First-principles data

1. amorphous-phase Ga₂O₃, Ga atom (bonded to 5 O; to 4 O without the defect; 3.15 Å from the defect) at an O vacancy (charge 0; the missing O was bonded to 3 Ga; nearest metals Ga at 2.1 Å, Ga at 2.1 Å, Ga at 2.3 Å, Ga at 3.0 Å and Ga at 3.2 Å): LAK on r2SCAN geometries (remark: such values missed their lab check; a learned potential made the glass) quadrupole coupling C_Q of ⁷¹Ga 14.7 MHz
2. amorphous Ga-Zn oxide (Ga:Zn = 1:1), Ga atom (bonded to 4 O at 1.81 to 1.91 Å), defect-free, quenched sample 4: LAK on r2SCAN geometries (remark: such values missed their lab check; a learned potential made the glass) quadrupole coupling C_Q of ⁷¹Ga 18.7 MHz
3. amorphous In-Ga-Zn oxide (In:Ga:Zn = 1:2:1), Ga atom (bonded to 5 O; 3.79 Å from the defect) at interstitial H (charge -1; as H on metal; nearest metals Zn at 1.6 Å, Zn at 1.8 Å, Zn at 2.9 Å, In at 3.3 Å and Ga at 3.5 Å): DFT (r2SCAN) (remark: such values missed their lab check; a learned potential made the glass; usually not the lowest form at this charge; includes a lasting rearrangement of the glass) quadrupole coupling C_Q of ⁷¹Ga 33.6 MHz, field-gradient asymmetry η 0.25
4. In-Ga-O in the amorphous phase (In:Ga at. ratio 1:2), Ga atom (bonded to 4 O at 1.82 to 1.90 Å), quenched sample no. 3, free of defects: LAK on r2SCAN geometries (remark: such values missed their lab check; a learned potential made the glass) quadrupole coupling C_Q of ⁷¹Ga 10.9 MHz
5. amorphous 2:3:1 indium-gallium-zinc oxide, Ga atom (bonded to 5 O; 3.27 Å from the defect) at interstitial H (charge -1; as H on metal; nearest metals Ga at 1.9 Å, In at 1.9 Å, Ga at 3.0 Å, Ga at 3.2 Å and Ga at 3.3 Å): LAK on r2SCAN geometries (remark: such values missed their lab check; a learned potential made the glass; usually not the lowest form at this charge) quadrupole coupling C_Q of ⁷¹Ga 8.8 MHz
6. Ga-Zn-O in the amorphous phase (Ga:Zn at. ratio 5:1), Ga atom (bonded to 5 O; 3.15 Å from the defect) at interstitial H (charge -1; as a hydroxyl; nearest metals Ga at 2.3 Å, Ga at 2.3 Å, Zn at 3.0 Å, Ga at 3.0 Å and Ga at 3.1 Å): HSE06 on r2SCAN geometries (remark: such values missed their lab check; a learned potential made the glass; the structure isn't a minimum in HSE06; metals trap two of the electrons) quadrupole coupling C_Q of ⁷¹Ga -6.7 MHz
7. amorphous 1:4:1 indium-gallium-zinc oxide, Ga atom (bonded to 5 O; 3.52 Å from the defect) at interstitial H (charge +1; as a hydroxyl; nearest metals Ga at 2.2 Å, Zn at 2.4 Å, Ga at 2.7 Å, In at 2.8 Å and In at 2.9 Å): HSE06 on r2SCAN geometries (remark: such values missed their lab check; a learned potential made the glass) quadrupole coupling C_Q of ⁷¹Ga -11.8 MHz
8. amorphous In-Ga oxide (In:Ga = 2:1), Ga atom (bonded to 4 O at 1.83 to 1.87 Å), defect-free, quenched sample 8: LAK on r2SCAN geometries (remark: such values missed their lab check; a learned potential made the glass) quadrupole coupling C_Q of ⁷¹Ga 14.8 MHz
9. Ga-Zn-O in the amorphous phase (Ga:Zn at. ratio 1:5), Ga atom (bonded to 5 O at 1.86 to 2.01 Å), quenched sample no. 6, free of defects: LAK on r2SCAN geometries (remark: such values missed their lab check; a learned potential made the glass) quadrupole coupling C_Q of ⁷¹Ga 3.8 MHz
10. Ga-Zn-O in the amorphous phase (Ga:Zn at. ratio 2:1), Ga atom (bonded to 4 O; 3.73 Å from the defect) at an O vacancy holding one H (charge +1; as H on metal; the missing O was bonded to 2 Ga and 1 Zn; nearest metals Ga at 1.8 Å, Zn at 2.1 Å, Ga at 2.7 Å, Ga at 3.6 Å and Ga at 3.6 Å): DFT (r2SCAN) (remark: such values missed their lab check; a learned potential made the glass) quadrupole coupling C_Q of ⁷¹Ga 20.3 MHz, field-gradient asymmetry η 0.12
11. amorphous 3:2:1 indium-gallium-zinc oxide, Ga atom (bonded to 4 O; 3.27 Å from the defect) at an O vacancy (charge +2; the missing O was bonded to 4 In; nearest metals In at 2.4 Å, In at 2.4 Å, In at 2.6 Å, In at 2.7 Å and Ga at 3.3 Å): HSE06 on r2SCAN geometries (remark: such values missed their lab check; a learned potential made the glass; includes a lasting rearrangement of the glass) quadrupole coupling C_Q of ⁷¹Ga 32.9 MHz
12. In-Ga-O in the amorphous phase (In:Ga at. ratio 3:1), Ga atom (bonded to 5 O; 3.72 Å from the defect) at an O vacancy (charge +2; the missing O was bonded to 3 In and 1 Ga; nearest metals In at 2.0 Å, In at 2.0 Å, Ga at 2.2 Å, In at 2.6 Å and Ga at 3.7 Å): LAK on r2SCAN geometries (remark: such values missed their lab check; a learned potential made the glass) quadrupole coupling C_Q of ⁷¹Ga 5.3 MHz
13. In-Ga-O in the amorphous phase (In:Ga at. ratio 1:5), Ga atom (bonded to 4 O; to 5 O without the defect; 3.37 Å from the defect) at an O vacancy (charge +2; the missing O was bonded to 3 Ga; nearest metals Ga at 2.1 Å, Ga at 2.5 Å, Ga at 2.8 Å, Ga at 3.1 Å and Ga at 3.2 Å): DFT (r2SCAN) (remark: such values missed their lab check; a learned potential made the glass; the sign means little, as η is near 1) quadrupole coupling C_Q of ⁷¹Ga -17.9 MHz, field-gradient asymmetry η 0.90
14. amorphous Ga-Zn oxide (Ga:Zn = 1:2), Ga atom (bonded to 4 O at 1.81 to 1.92 Å), defect-free, quenched sample 7: r2SCAN with semicore states (remark: such values missed their lab check; a learned potential made the glass) quadrupole coupling C_Q of ⁷¹Ga -18.9 MHz
15. In-Ga-O in the amorphous phase (In:Ga at. ratio 1:1), Ga atom (bonded to 4 O; 3.17 Å from the defect) at an O vacancy (charge +2; the missing O was bonded to 3 In and 1 Ga; nearest metals In at 2.4 Å, In at 2.5 Å, Ga at 2.7 Å, In at 2.7 Å and Ga at 3.2 Å): HSE06 on r2SCAN geometries (remark: such values missed their lab check; a learned potential made the glass; the structure isn't a minimum in HSE06) quadrupole coupling C_Q of ⁷¹Ga 10.6 MHz